[OFR2] Ta2W4PS9Se2 (#1), pair in the far arrangement (remark: doubtful: it includes the strain energy of another functional's geometry): pair binding energy (negative = bound) = -0.007 eV
[HSE] Pt-Pd-Al compound PtPd2Al (#140) (remark: doubtful: it includes the strain energy of another functional's geometry): formation energy = -0.81 eV atom⁻¹
[GGA-PBEsol] Ti2WMn3 (P4/mmm), Fe substituting for Mn (8-fold site), 16.7% Fe: a-axis length = 2.942 Å, cell parameter along the c axis = 8.832 Å, ⟨dNN⟩ (dopant site, 8-fold coordination) = 2.530 Å, volumetric strain based on volume per atom = -0.563 %
[MACE-MPA-0 (machine-learned potential)] Ta-W-Mn compound Ta2WMn (#123), (110) face, film 4.4 angstroms in thickness: surface energy = 2.61 J m⁻²